First-principles data

compound; symmetry; case; functional; remark; result; measured
HP-Bi2O3; P31c; (0001) biaxial strain, ε∥ = +1.6%, ε⊥ = 0; r²SCAN+D4; -; "relative permittivity εr (electronic contribution, averaged over directions) 6.150; static refractive index n(0) averaged over directions 2.480; Δn (ne − no) 0.054"; unstrained Bi2O3 (P21/c): refractive index = 2.45 (at 589 nm)
NiO; Cmcm; -; PBEsol+SOC; -; net spin moment 0.00 μ_B/atom; -
CdHg2S2Se; C2; -; DD-PBE0; -; computed bandgap energy 1.82 eV; -
Ca2AlF8; C2/m; +3% shear strain between [100] and [010]; PBEsol; without LO-TO splitting; top zone-centre optical mode 604 cm^-1; -
Y2PtCu; Amm2; on the lattice of La2PtCu; HSE06; -; computed bandgap energy 0.00 eV; -
CsY2TlSe4; P-6m2; uniaxially strained by +0.5% along [0001]; r2SCAN; -; average volume per atom 30.9 A^3/atom; -
Ti2IrAl5; C222; -; PET-OMat-S (machine-learned potential); -; average volume per atom 15.4 A^3/atom; -
ScTaN2; R3m; -; OFR2; -; density of electronic states g(E) within roughly 0.2 eV on either side of the Fermi level 0.036 states/eV per atom; -
Mo5W; P4/mmm; -; PBEsol; doubtful; density of electronic states g(E) within roughly 0.2 eV on either side of the Fermi level 0.557 states/eV per atom; -
Fe2Pd4CuPt; Cmmm; pressure: 4 GPa; PBEsol+DMFT; -; "largest local d moment surviving at long times in the paramagnet 2.972 Bohr magnetons; instantaneous d-shell moment (maximum over sites) 3.079 Bohr magnetons"; -
BaSrCaMoO6; F-43m; -; HSE06; -; computed bandgap energy 3.52 eV; -
InB4NAs4; R3m; biaxial ε∥ = +2.4%, (10-10) plane; MACE-MPA-0 (machine-learned potential); -; average volume per atom 14.9 A^3/atom; -
TaNb2VN4; P3m1; -; r2SCAN; -; E_form -1.29 eV atom⁻¹; -
WZnAl2; I-4m2; pressure: 5 GPa; PET-MAD-S 1.6 (machine-learned potential); without LO-TO splitting; top zone-centre optical mode 375 cm^-1; -
hexagonal Fe3Sn; -; biaxial ε∥ = -1.2%, (0001) plane; r2SCAN; without LO-TO splitting; top zone-centre optical mode 270 cm^-1; -
Pd3Pt; I4/mmm; -; r²SCAN+SOC; -; "density of electronic states g(E) within roughly 0.2 eV on either side of the Fermi level 1.753 states/eV per atom; mean carrier speed at the Fermi energy 2.465 10⁵ m/s"; -
TiSnTaSe6; P3m1; -; r2SCAN; doubtful: it includes the strain energy of another functional's geometry; E_form -0.84 eV atom⁻¹; -
Bi3SbS3Te3; Pm; -2.4% uniaxial strain along [010], other dimensions held; LDA; -; computed bandgap energy 0.42 eV; -
InGaS2; I4/mcm; -; MS1; -; density of electronic states g(E) within roughly 0.4 eV on either side of the Fermi level 0.112 states/eV per atom; -
TiMoCN; P31m; -; HSE06; -; computed bandgap energy 0.00 eV; -
SrAg2S2; I4/mmm; -; MN15-L; -; computed bandgap energy 1.21 eV; -
VAuAl; Cmcm; -; PBEsol; -; average volume per atom 15.1 A^3/atom; -
Ba2Cu2O3; C2/m; -; AK13; doubtful; hole effective mass mh* harmonically averaged over directions 3.887 m0; -
TaNbCo6Al4; I4/mmm; -; HSE06; -; average volume per atom 12.0 A^3/atom; -